[HSE06 hybrid DFT] orthorhombic HgNa2Br4 in Cmmm, neutral mercury on the sodium site, supercell size: 28 atoms, reference: pure elements (remark: doubtful: it includes the strain energy of another functional's geometry): E_form = 3.54 eV
[DFT (PBEsol)] monoclinic Ga5Rh6Sc in C2/m, neutral vacant rhodium site (next to 7 Ga, 6 Rh and 1 Sc), 36-atom supercell: average DOS within approximately ±0.4 eV of the Fermi level = 0.326 states/eV per atom
[r2SCAN meta-GGA] monoclinic Sn2Au3Pd2 (010) in C2/m, slab thickness = 8.7 Å: E_vac − EF = 4.66 eV
[optB88-vdW] trigonal W3TaS5Se3 in P3m1, neutral vacant tungsten site (site 1 of 3), 36-atom supercell: average DOS within approximately ±0.4 eV of the Fermi level = 0.362 states/eV per atom
[v2-sregTM] orthorhombic SnAl2Sr3Ge (100) in Imm2, slab thickness = 10.8 Å: E_vac − EF = 3.51 eV
[r2SCAN+D3(BJ)-ATM] orthorhombic ZrSSe in Pmn2_1, atomically thin sheet, 5-layer stack: calculated lowest direct band-gap energy E_dir = 0.968 eV
[r2SCAN+SOC] rhombohedral In2Au4MgCa in R-3m: average DOS within approximately ±0.2 eV of the Fermi level = 0.304 states/eV per atom
[r2SCAN+D4+SOC] tetragonal MgBaPF (101) in P4/nmm, slab thickness = 7.8 Å: E_vac − E_CBM = 2.65 eV
[DFT (PBEsol)] monoclinic AlMg5Ca6 in C2/m: a = 9.524 angstrom, unit-cell parameter b = 16.40 angstrom, lattice parameter c = 5.456 angstrom
[TASK] monoclinic AgAsO3 (110) in C2/m, slab thickness = 12.2 Å: ionization potential = 6.09 eV
[DFT (PBEsol)] tetragonal Pt9Fe2Sc in P4/mmm, cobalt substitutional on platinum (site 4 of 4), 2.78% Co substitution (remark: not the ground state): average DOS within approximately ±0.4 eV of the Fermi level = 0.899 states/eV per atom, DOS spin polarization near EF = -22.75 %, net spin magnetization integrated over the cell = 36.94 Bohr magnetons, maximum spin magnetic moment on a single atom = 3.325 Bohr magnetons
[r2SCAN meta-GGA] hexagonal Al3RuSc2 (10-10) in P6_3/mmc, slab thickness = 9.1 Å: surface energy σ = 1.50 J/m²
[GAM] trigonal NbSi4C5 in P3m1, bismuth substitutional on niobium, 1 of 7 replaced (remark: doubtful: it includes the strain energy of another functional's geometry): ΔE_sub = 2.86 eV
[r2SCAN meta-GGA] rhombohedral BiFeO3 in R3c, Y substituting for Bi, 1 in 8: a = 5.554 angstrom, lattice parameter c = 13.82 angstrom, mean distance between the dopant and its 6 nearest neighbours = 2.327 angstrom, atomic volume change ΔΩ/Ω0 = -1.163 %
[HISS+SOC] cubic HfCdF6 (001) in Fm-3m, slab thickness = 8.4 Å: E_vac − E_CBM = 3.70 eV
[vdW-DF2] CaPdIn2 in Cmcm, (001) surface, 15.5 Å film: average DOS within approximately ±0.2 eV of the Fermi level = 0.548 states/eV per atom